We ran HSE06 on r2SCAN geometries on an O atom (bonded to 2 In and 1 Ga at 1.82 to 2.13 Å) in low-density non-crystalline InGaZnO<sub>4</sub> (mass density 5.24 g/cm³) (quenched sample no. 7, free of defects) (remark: such values missed their lab check; a learned potential made the glass) and found that its ¹⁷O QCC (C_Q) is 4.65 MHz.